Simulation summary

- bare Mo(110) versus amorphous Si3N4 with 4.3 NH2 and 4.3 NH per nm², initial uptake of Mo(CO)6 after the inhibitor CF3COOH (100 Pa; a full layer wherever it stays), precursor at 10 Pa: transition-state theory on optB88-vdW//r2SCAN+rVV10 (no better than guessing on published processes) (remark: r2SCAN+rVV10 missed its lab check on sticking probabilities; first steps on ideal surfaces, not a film's selectivity; one patch of a glass that a learned potential made; the limits are for a further step that takes 1 s or no time; the slab has a lower form; this approach missed its lab check on selectivity; uptake on Mo(110) is rough; uptake on Si3N4 may be too high) lower limit of log10 of the uptake-rate ratio Mo(110)/Si$_{3}$N$_{4}$ at 150 °C -5.9, lower limit of log10 of the uptake-rate ratio Mo(110)/Si$_{3}$N$_{4}$ at 250 °C -7.7, lower limit of log10 of the uptake-rate ratio Mo(110)/Si$_{3}$N$_{4}$ at 350 °C -8.9, maximum log10 ratio of uptake rates, Mo(110) over Si$_{3}$N$_{4}$, at 150 °C (upper bound) -1.1, maximum log10 ratio of uptake rates, Mo(110) over Si$_{3}$N$_{4}$, at 250 °C (upper bound) -1.6, maximum log10 ratio of uptake rates, Mo(110) over Si$_{3}$N$_{4}$, at 350 °C (upper bound) -1.9